DFT results

bare Cu(100) surface, surface Cu atom (bonded to 8 Cu, and to F of the adsorbate; 0.1 Å above the adsorbate-free surface's top heavy atom; one of 4 alike) beside reacted NF3 (split into FN (on Cu) and 2 × F (on Cu)), coverage 0.99 per nm² by PBEsol ΔSCF on r²SCAN+rVV10 geometries (remark: its lab check passed, but had no case like this; other products may be lower) -> binding energy of the Cu 2p3/2 photoemission line (zero at the Fermi level, calibrated using one measured line) 932.17 eV, Cu 2p3/2 relative binding energy (substrate line set to zero) -0.64 eV
cubic wolfram in Pm-3n, Cr interstitial migration by RPBE on r²SCAN geometries (remark: the same calculation in r2SCAN missed its lab check) -> E$_{saddle}$,max − E$_{sub}$ 6.00 eV
hexagonal boron nitride, $\mathrm{N_{B}}$–$\mathrm{O_{N}}$, at the measured lattice, charge -1 by DFT (r2SCAN) (remark: such values missed their lab check) -> initial-state shift in N 1s core-electron binding energy (ΔCEBE) from its perfect-crystal value, for a single atom 1.2 Å from the defect center -1.51 eV, initial-state N 1s core-level shift (CLS) in binding energy vs. pristine bulk, mean over 2 atoms 1.9 Å from the defect centre -0.64 eV, initial-state shift in N 1s core-electron binding energy (ΔCEBE) from its perfect-crystal value, for a single atom 2.5 Å from the defect center -0.72 eV, initial-state shift in N 1s core-electron binding energy (ΔCEBE) from its perfect-crystal value, for a single atom 2.6 Å from the defect center -0.74 eV, initial-state N 1s core-level shift (CLS) in binding energy vs. pristine bulk, mean over 2 atoms 3.2 Å from the defect centre -0.78 eV, initial-state shift in N 1s core-electron binding energy (ΔCEBE) from its perfect-crystal value, for a single atom 3.5 Å from the defect center -1.07 eV
amorphous-phase In$_2$O$_3$, reaction In-O + HCl → In-Cl + H-O of one molecule with one In-O bond, mean over 2 typical bonds by r²SCAN+rVV10 (remark: this method missed its lab check on reaction energies; a learned potential made the glass; the search is unsure in glasses with a metal; at some sites it includes a lasting rearrangement of the glass) -> ΔE$_{rxn}$ (vs. free molecule + empty glass, negative = favourable) 1.15 eV
a shorted capacitor of tetragonal (P4mm) PbZr0.5Ti0.5O3 (001) between TiN(001) electrodes, 16 cation planes thick, ending in (Zr,Ti)O2 below and PbO above, ordered alloy, rock-salt TiN strained to fit the film, abrupt single-domain model by PBEsol on r²SCAN+rVV10 geometries (remark: not checked against measurements; the electrode is strained by up to 5.5%; sensitive to spin; a band edge may be pinned at the Fermi level; carriers spilled into the film in r2SCAN+rVV10, so barriers and fields reflect a pinned band edge, not the interface; electrons in the film probably pin an interface's barrier) -> interface-averaged electron Schottky barrier in the up-polarized state minus that in the down-polarized state 0.37 eV
Zn(C$_2$H$_5$)$_2$* → Zn(C$_2$H$_5$)* + C$_2$H$_5$* on Mo(110) precovered with 5.3 Br atoms/nm², 1.12 nm² cell by harmonic transition-state theory on RPBE//rev-vdW-DF2 (remark: the layer rearranges into a higher form than its reference, and a lower one may exist; may be too fast, as any rise to the separated fragments isn't counted; the reactant is unbound in this method, so this means little) -> log10 of the forward rate coefficient in s⁻¹ at 200 °C 13.0, log10 of the forward rate coefficient in s⁻¹ at 300 °C 13.1, log10 of the forward rate coefficient in s⁻¹ at 400 °C 13.1
OH-terminated α-cristobalite SiO$_2$(101) with 4.9 single Si-OH groups per nm², band of the rock of CH3 bonded to C (the highest in wavenumber of 5 such; one mode per cell) at the reacting site after the step O-HfCl3* + tBuOH → O-HfCl2(OtBu)* + HCl (earlier: HfCl4 binds at O-H and loses Cl as HCl), 1.6 nm² cell by DFT-PBEsol (remark: such values missed their lab check in r2SCAN+rVV10; the product may have lower forms) -> harmonic vibrational frequency 1145 cm⁻¹
4H-SiC in P63mc, Rh on Si's site, 4H polytype, charge -1, spin 1, on the hexagonal site of Si, about Cs symmetry, nucleus: Rh with 4 C at 2.01 to 2.08 Å, part of the defect and with the most spin by PBEsol on HSE06 geometries (remark: transition-metal guests' couplings missed their lab check; the ground state is unsure; the orbital term is left out, and may be large) -> Fermi contact hyperfine coupling of ¹⁰³Rh 7.70 MHz, anisotropic ¹⁰³Rh hyperfine constant b (A∥ = a + 2b) 8.58 MHz
the reaction CCCH2CH2CH(O)CO* → CCCH2CH2CH(C)O* + O* on Ir(100) by optB88-vdW//rev-vdW-DF2 (remark: not checked against measurements) -> ΔE$_r$ (each adsorbed species calculated separately) 0.20 eV
Si(OH)$_3$(N(CH$_3$)(SiH$_3$)) + HF → SiH$_3$(NHCH$_3$) + SiF(OH)$_3$ (in water), undissociated molecules at 1 mol/L in pure water, no explicit solvent by r²SCAN-D4/SMD//B3LYP-D4 (remark: checked against only a few measurements; the continuum hydrates HF too weakly) -> change in Gibbs energy on reaction at 25 °C -84.4 kJ mol⁻¹
Ti_2/GaN(10-10) (clean surface), lowest form found, unreacted with the surface by HSE06+D3(BJ)//r²SCAN+rVV10 (remark: the same calculation in r2SCAN+rVV10 missed its lab check; the intact adatom is only metastable; rests on an intact structure that is metastable against reacting with the surface) -> E$_b$/n relative to isolated adatoms (positive = attractive) 0.28 eV, detachment energy of one atom to an isolated adatom 0.56 eV
diamond cubic Si in Fd-3m, Pt on Si's site next to S on Si's site, net spin 1 μB at charge +1 and 2 μB at charge 0 by DFT (r2SCAN) (remark: the spin is unsure; from an extrapolated curve; such barriers missed their lab check, and real ones can be far lower) -> classical barrier to electron trapping by the defect in charge state +1, from configuration-coordinate curves 0.10 eV, activation barrier for capture of an electron at charge +1, Marcus model 0.11 eV